Within r2SCAN, the recoil ejection of O from the surface of W(110), with half a layer of O in threefold hollows (2×1) (kick along the outward normal to the O atom, which has 3 O-W bonds to the surface and is outermost, 1.13 nm² cell at 0 K) is found to have a mean length of its O-W bonds to the surface (before the kick) of 2.05 Å, a Bader charge on the kicked O atom before the kick of -1.04 e and a mean Bader charge on the bonded W neighbors before the kick of 0.51 e.